monoclinic CuAgO₂ (No. 12) by r²SCAN → D_calc 7.03 g cm⁻³, formation energy with respect to competing phases 28 meV atom⁻¹, cohesive energy of the solid 3.59 eV/atom, density of states at the Fermi level 0.15 per eV per atom